orthorhombic Al1 As1 In3 Sb3 (Pmm2) by PET-OMat-S (machine-learned potential) → Hill-averaged shear modulus GH 22.31 GPa, polycrystalline Young's modulus (Hill) 56.97 GPa, νH 0.277, empirically predicted hardness HV 3.369 GPa, longitudinal sound velocity vl (polycrystalline) 3.760 km s⁻¹, transverse elastic wave velocity in the polycrystal 2.089 km s⁻¹
monoclinic Ge1 Sn7 (Cm) by PET-MAD-S 1.6 (machine-learned potential) → Hill-averaged shear modulus GH 22.19 GPa, polycrystalline Young's modulus (Hill) 56.65 GPa, ω_max(Γ) of the simulation cell 210.6 cm-1, enthalpy of mixing ΔH_mix with respect to pure P63/mmc germanium and P63/mmc tin 21.94 meV atom⁻¹, νH 0.277, empirically predicted hardness HV 3.350 GPa
monoclinic Mg2 N3 Ta1 (C2/m) by PET-MAD-S 1.6+D3(BJ) (machine-learned potential) → Hill-averaged shear modulus GH 153.3 GPa, polycrystalline Young's modulus (Hill) 363.8 GPa, structural energy difference relative to the C2/c form -47.81 meV atom⁻¹, νH 0.186, longitudinal sound velocity vl (polycrystalline) 7.366 km s⁻¹, transverse elastic wave velocity in the polycrystal 4.574 km s⁻¹
Ag2SnSeTe2 (Cmc21) by DFT (PBEsol) → Hill-averaged shear modulus GH 12.46 GPa, polycrystalline Young's modulus (Hill) 34.33 GPa, νH 0.378, longitudinal sound velocity vl (polycrystalline) 3.232 km s⁻¹, transverse elastic wave velocity in the polycrystal 1.433 km s⁻¹, elastic-constant Debye temperature TD 154.1 K
Al3P2As (Imm2) by PET-OMAD-S (machine-learned potential) → Hill-averaged shear modulus GH 40.00 GPa, polycrystalline Young's modulus (Hill) 102.4 GPa, νH 0.280, empirically predicted hardness HV 6.040 GPa, longitudinal sound velocity vl (polycrystalline) 6.788 km s⁻¹, transverse elastic wave velocity in the polycrystal 3.753 km s⁻¹
tetragonal Cu1 In1 Sn1 (P4₂/mmc) by PET-OMat-S (machine-learned potential) → Hill-averaged shear modulus GH 18.43 GPa, polycrystalline Young's modulus (Hill) 49.89 GPa, structural energy difference relative to the F-43m form 0.07 meV atom⁻¹, νH 0.353, longitudinal sound velocity vl (polycrystalline) 3.307 km s⁻¹, transverse elastic wave velocity in the polycrystal 1.576 km s⁻¹
orthorhombic Au1 Ca2 Zn2 (Immm) by PET-OMat-S (machine-learned potential) → Hill-averaged shear modulus GH 17.90 GPa, polycrystalline Young's modulus (Hill) 47.45 GPa, νH 0.326, longitudinal sound velocity vl (polycrystalline) 3.434 km s⁻¹, transverse elastic wave velocity in the polycrystal 1.746 km s⁻¹, elastic-constant Debye temperature TD 204.6 K
hexagonal N1 Sc1 Sn1 Zr1 (P6₃mc) by MACE-MPA-0 (machine-learned potential) → Hill-averaged shear modulus GH 76.14 GPa, polycrystalline Young's modulus (Hill) 192.3 GPa, single-crystal elastic constant C11 237.5 GPa, single-crystal elastic constant C12 94.55 GPa, single-crystal elastic constant C13 81.66 GPa, single-crystal elastic constant C33 225.8 GPa